Calculated properties

| Formula | Space group | Method | Plasma frequency [eV] | Rms Fermi velocity [×10⁵ m/s] | Resistivity times mean free path [×10⁻¹⁶ Ω m²] | Spin polarisation of current [%] |
|---|---|---|---|---|---|---|
| cubic CaYCo4 | No. 216 | DFT (r2SCAN) | 3.47 | 2.34 | 12.2 | 24 |